Computed values

Compound & Symmetry & Theory & Remark & Magnetic moment [μ_B/atom] \\
\hline
Fe9Ge7Pb2 & P6/mmm & r2SCAN & - & 0.00 \\
CdCu4Pd15 & P4/mmm & r2SCAN & - & 0.00 \\
hexagonal GaInO3 & P63/mmc & HSE06 & - & 0.00 \\
BYF (BaY2F8) & I222 & r2SCAN & - & 0.00 \\
Ge2KN3 & Cmc21 & r2SCAN & - & 0.00 \\
Ru2Si2Th & I4/mmm & r2SCAN & - & 0.00 \\
molybdenum digermanide (MoGe2) & Pnma & r2SCAN & - & 0.00 \\
AlCe2O6V & P21/c & r2SCAN+U & the magnetic order is undecided & 0.40 \\
ordered Sc2Te2.5Se0.5 & C2/m & r2SCAN & - & 0.00 \\
Hg3ZnS4 & P-43m & r2SCAN & - & 0.00 \\
lithium indium selenide (LiInSe2) & R-3m & HSE06 & - & 0.00 \\
AsPZn & I212121 & r2SCAN & - & 0.00 \\
Na2HgGeSe4 & I-4 & r2SCAN & - & 0.00 \\
Gd2HgO4 & P-3m1 & HSE06 & - & 0.00 \\
Cd5OS4 & P21 & r2SCAN+rVV10 & - & 0.00 \\
BiInS2 & P21/m & r2SCAN & - & 0.00 \\
MoO12Y6 & R-3 & r2SCAN & - & 0.00 \\
Li6Nb2O7 & P-1 & r2SCAN & - & 0.00 \\
Ra4Hf3O10 & I4/mmm & r2SCAN & - & 0.00 \\
Hf2Mg3Ni2 & Cmmm & r2SCAN & - & 0.00 \\
Al4Fe5Si & P4/mmm & r2SCAN & the magnetic order is undecided & 0.27 \\
BiAlS3 & P21/m & r2SCAN+rVV10 & - & 0.00 \\
Ga2GeSe & I-42d & r2SCAN+rVV10 & - & 0.00 \\
RhSr2 & Fm-3m & r2SCAN & - & 0.00 \\